crystal, symmetry, system, method, remark, result
amorphous HfO2 between Pt(111) electrodes, -, Pt atom (bonded to 9 Pt at 2.77 to 3.06 Å and 2 Hf at 2.88 to 3.15 Å; 2.9 Å from the defect's centre; 0.3 Å outside the electrode's outer plane) at H on O's site (1.9 Å into the amorphous HfO2 from the electrode's outer plane) in a stack, PBEsol ΔSCF on r²SCAN geometries, "atoms' shifts narrowly missed their lab check; one small model of the interface; the stack has a lower, rebuilt form; includes a wider rearrangement of the stack; atoms move off their sites", "XPS binding-energy shift of Pt 4f from the same atom's defect-free value -0.23 eV; Pt 4f binding-energy shift excluding final-state screening, vs. the same atom with no defect -0.45 eV; final-state term of ΔE_B(Pt 4f) relative to the same atom in the defect-free model 0.22 eV"
transition structure for formation of MoH₂Cl₃ and SiH₃Cl via gas-phase ligand exchange of MoHCl₄ with SiH₄, -, on the doublet surface, ωB97X-V, -, length of the breaking Mo–Cl bond 2.44 angstrom; Mayer bond order for the Mo-Cl bond being cleaved 0.72; length of the breaking Si–H bond 1.77 angstrom; Mayer bond order for the Si-H bond being cleaved 0.32; incipient Mo–H bond distance 1.71 angstrom; Mayer bond order of the incipient Mo···H bond 0.58
AbbA–CbbC-stacked antiparallel homobilayer of GaSe-type AlSe, -, "stacking listed bottom to top, anions in uppercase", r²SCAN+rVV10, not checked against measurements, "valence-band maximum (VBM) energy referenced to the upper vacuum level, at a fraction 0.21 of the path from Γ to K -5.813 eV; layer-projected weight of the valence band maximum (VBM) on layer 1 from the bottom 50 %; layer-projected weight of the valence band maximum (VBM) on layer 2 from the bottom 50 %; CBM with respect to the top-surface vacuum level (at 0.92 of the distance from Γ to M) -3.832 eV; CBM weight on layer 1 from the bottom 50 %; CBM weight on layer 2 from the bottom 50 %"
HfZrO4, Pc, "La on Hf's site next to Sc on Hf's site, polar orthorhombic phase, Hf and Zr in alternate (001) planes, charge -1, spin 1/2, about C1 symmetry, nucleus: Zr with 7 O at 2.02 to 2.29 Å, 2.09 Å from the atom with the most spin", r²SCAN on HSE06 geometries, this charge is never the stable one, ⁹¹Zr nuclear quadrupole coupling constant (NQCC) -13.9 MHz; spin-up minus spin-down electron count in the atom's Voronoi cell -0.012 electrons
"F- and NH-terminated amorphous Si₃N₄ (4.3 and 4.3 per nm², respectively)", -, "C atom (bonded to 2 C and N) of intact adsorbed aniline, at a coverage of 0.86/nm²", HSE06 ΔSCF on r²SCAN+rVV10 geometries, "its lab check passed, but had no case like this; one small patch, and a learned potential made the glass; the surface is metastable, as it has a lower form", "E_B(C 1s) (adsorbate-free surface E_vac = 0, calibrated to one experimental line) 291.32 eV"
"GeO₂(110) (rutile, initially clean) + 1.9 HCl(ads) per nm²", -, 1.07 nm² surface cell, RPBE//r²SCAN+rVV10, sensitive to the slab's thickness, surface-modification-induced change in vacuum level relative to the electrostatic potential at the slab center -0.15 eV
an extra Mo atom in amorphous Al3O3N, -, "charge +1, mean over cells' lowest sites", r2SCAN, a learned potential made the glass, Bader charge on the Mo atom 0.73 e; total magnetisation 3 μB
Si, -, "complex formed by a substitutional Ge dopant and a substitutional S dopant (Ge_Si–S_Si), charge +1, spin 1/2, about C3v symmetry, nucleus: Ge with 3 Si at 2.36 Å, part of the defect and with the most spin", HSE06, the isotropic part lacks core polarization, ⁷³Ge principal hyperfine coupling constant of smallest magnitude -32.9 MHz; intermediate-magnitude principal value of the ⁷³Ge hyperfine tensor -32.9 MHz; principal ⁷³Ge HFCC of greatest magnitude -88.1 MHz
amorphous phase of In-Ga-Zn-O with 1:4:1 cation stoichiometry, -, "H atom (of a hydroxyl; nearest O at 0.981 and 1.80 Å; its O has Ga at 2.00 Å (which has 5 O), Zn at 2.00 Å (4 O), Zn at 2.12 Å (4 O)) at interstitial H (charge -1; as a hydroxyl; nearest metals Zn at 2.4 Å, Ga at 2.5 Å, Zn at 2.6 Å, Ga at 2.6 Å and In at 3.1 Å)", LAK on r²SCAN geometries, "such values missed their lab check, which had only other elements; a learned potential made the glass; metals trap two of the electrons, and in HSE06 such forms are almost never as stable as charge +1; includes a lasting rearrangement of the glass", ²H quadrupole coupling constant C_Q 0.236 MHz; quadrupolar asymmetry 0.01
amorphous Ga-Zn-O with Ga:Zn = 1:5, -, "Zn atom (bonded to 4 O at 1.90 to 2.06 Å), defect-free, melt-quenched sample 7", LAK on r²SCAN geometries, such values missed their lab check; a learned potential made the glass, ⁶⁷Zn NMR quadrupolar coupling parameter C_Q -12.3 MHz
Si3N4 on the polar faces of Al0.25Ga0.75N, -, N atom (bonded to 2 Al at 1.90 to 1.96 Å and 2 Ga at 1.92 to 1.95 Å; 2.3 Å from the defect's centre; 5.9 Å into the Al0.25Ga0.75N from the interface at the N face (000-1) of Al0.25Ga0.75N) at interstitial H (charge -1; 4.6 Å into the Al0.25Ga0.75N from the interface at the N face (000-1) of Al0.25Ga0.75N) in a stack, HSE06 ΔSCF, atoms' shifts narrowly missed their lab check; one small model of the interface, N 1s BE shift (reference: mean line position inside defect-free Al₀.₂₅Ga₀.₇₅N) -0.71 eV
Ta(110) with 0.8 Cl per nm² on its terrace, -, "etch step *TaCl2 + *Cl → TaCl3(g) (the Ta is an adatom, and takes Cl from the terrace), 1.23 nm² cell", r²SCAN+rVV10, not checked against measurements; a higher saddle may lie on the way; the saddle may be that of another motion, "E_a 0.78 eV; effective activation energy E_a,eff (largest uphill climb from any state to a later one, desorption included) 5.76 eV"
α-cristobalite SiO₂(101) with a single-silanol density of 4.9 nm⁻², -, "band of the antisymmetric deformation of CH3 bonded to C (2 modes per cell) at the reacting site after the step O-H* + SiMe3(OEt) → O-SiMe2(OEt)* + CH4, cell area 1.6 nm²", PBEsol, not checked against measurements; the product may have lower forms, "integrated IR absorption intensity per cell, polarised along the surface normal 3.4 km/mol"
amorphous In-Ga oxide (In:Ga = 1:2), -, "O atom (bonded to 1 In and 2 Ga; 2.99 Å from the defect) at an O vacancy holding one H (charge +1; as H on metal; the missing O was bonded to 1 In and 2 Ga; nearest metals Ga at 1.7 Å, In at 2.0 Å, Ga at 2.6 Å, Ga at 3.3 Å and In at 3.4 Å)", r2SCAN, such values missed their lab check; a learned potential made the glass, oxygen-17 quadrupolar coupling C_Q 5.55 MHz; quadrupolar asymmetry 0.35
monoclinic ZrO2, P21/c, "Cl on O's site next to Ge on Zr's site, charge 0, spin 1/2, on the O site with 3 Zr at a mean 2.09 Å, about C1 symmetry, nucleus: Cl with 1 Ge at 2.43 Å, 2 Zr at 2.44 to 2.53 Å and 2 O at 2.71 to 2.72 Å, part of the defect, 2.43 Å from the atom with the most spin", DD-PBE0 on HSE06 geometries, this charge is never the stable one, ³⁵Cl quadrupole coupling constant -12.3 MHz; spin-up minus spin-down electron count in the atom's Voronoi cell 0.094 electrons
"adsorbed N₂O on Ir(111) bearing 1.9 preadsorbed 1,1,1,5,5,5-hexafluoroacetylacetonate (hfac) groups per nm²", -, "1.61 nm² cell, hfac: hexafluoroacetylacetonate", RPBE//rev-vdW-DF2, the same calculation in rev-vdW-DF2 missed its lab check on clean surfaces, E_ads (negative if bound) 0.93 eV
the product complex of the gas-phase ligand exchange SiF2(CH3)2 + Al(CH3)3 → SiF(CH3)3 + Al(CH3)2F, -, singlet, ωB97X-D3(BJ), -, Si–F distance (bond broken in the reaction) 3.16 angstrom; silicon-fluorine bond order from Mayer analysis for the bond that the reaction breaks 0.03; Al–C distance (bond broken in the reaction) 3.89 angstrom; aluminum-carbon bond order from Mayer analysis for the bond that the reaction breaks 0.00; Si–C distance (bond formed in the reaction) 1.85 angstrom; bond order (Mayer) of the Si–C bond formed on going from reactants to products 1.19
single Pb atom on free-standing monolayer 1H-MoSe₂ with a V_MoSe6 vacancy complex (one Mo and its six Se neighbours missing), -, -, r²SCAN+rVV10, this method missed its lab check; the empty opening is metastable, relative energy of the deepest site (zero: adatom on pristine sheet) -5.20 eV
borophosphosilicate glass with three B and two P to 14 Si (modelled as Si28B6P4O75), -, "one HF molecule, at one cell's bottleneck, in a ring of 7 Si, 1 B, 3 P and 11 O atoms, centred 2.33 Å from the nearest atom of the undisturbed glass, closest contact H to O 1.65 Å", transition-state theory on r²SCAN+rVV10, "not checked against measurements; the glass is a bond-switching model; for the intact gas, which may also react with the glass; uncertain by an order of magnitude or more; a real film may be far more permeable", decimal logarithm of the permeability P (mol m⁻¹ s⁻¹ Pa⁻¹) of that simulation cell in the dilute-gas limit at 200 °C -13.2; decimal logarithm of the permeability P (mol m⁻¹ s⁻¹ Pa⁻¹) of that simulation cell in the dilute-gas limit at 400 °C -13.7; decimal logarithm of the permeability P (mol m⁻¹ s⁻¹ Pa⁻¹) of that simulation cell in the dilute-gas limit at 900 °C -14.0
2H-MoS2 (P63/mmc) with As on 1.56% of the S sites (5.8×10²⁰ cm⁻³), -, "bulk layered crystal, periodic array of neutral dopants, at the undoped r2SCAN+rVV10 lattice, no spin-orbit coupling", TASK on r²SCAN+rVV10 geometries, not checked against measurements, "ΔE_V on doping (host-core aligned) 0.063 eV; spectral weight P_Km(k) of the valence band edge state 97 %; proportion of the VBM wavefunction residing on As 1.5 %; change in CBM energy due to doping, with the host atom cores as reference 0.010 eV; band-unfolding weight of the CBM state 97 %; As share of the CB edge 0.2 %"
amorphous HfO2 between Ti3AlC(001) electrodes, -, O atom (bonded to 4 Hf at 2.02 to 2.56 Å; 3.6 Å from the defect's centre; 3.3 Å into the amorphous HfO2 from the electrode's outer plane) at an O vacancy (3.8 Å into the amorphous HfO2 from the electrode's outer plane) in a stack, PBEsol ΔSCF on r²SCAN geometries, atoms' shifts narrowly missed their lab check; one small model of the interface; the stack's own moments are left out; the oxide's binding energies are probably too high, "O 1s BE (vs. E_F, calibrated to one measured line) 531.38 eV"
baddeleyite-type HfO₂, -, "complex formed by Hf-site Mg and Hf-site Y (Mg_Hf–Y_Hf), lowest-energy structure taken separately for each charge", r2SCAN, the supercell may bias an open shell's anisotropy; not checked against measurements, minimum principal component of the elastic dipole tensor for q = 0 (positive = expansive) 3.7 eV; intermediate eigenvalue of the elastic dipole tensor in charge state 0 (positive for lattice expansion) 6.6 eV; largest eigenvalue of the defect force-dipole tensor at charge 0 (positive when the defect expands the lattice) 14.5 eV
amorphous In-Zn-O with In:Zn = 1:5, -, "O atom (neighbours Zn at 1.96 Å (which has 4 O), Zn at 2.08 Å (4 O), Zn at 2.08 Å (4 O), In at 2.09 Å (5 O)), defect-free melt-quenched model 6, after rearrangement to a lower-energy configuration, 1 eV broadening, energies calibrated against the measured peak of ZnO", r²SCAN with half a core hole, not checked against measurements; a learned potential made the glass, O K-edge absorption intensity at the top of peak 1 of 2 (as a cross section) 0.76 Mb; O K-edge XAS peak cross-section (peak 2 of 2) 1.22 Mb
oxygen vacancy in 2:1:3 amorphous In-Ga-Zn oxide (In:Ga:Zn cation ratio), -, site-averaged value, HSE06 + transition-state theory with r²SCAN prefactors, "a learned potential made the glass; not checked against measurements; leaves out hops that are too fast for the theory, which lowers the mean", "common logarithm of the vacancy jump frequency in s⁻¹ over the lowest barrier, charge state +2, at 400 °C 8.1"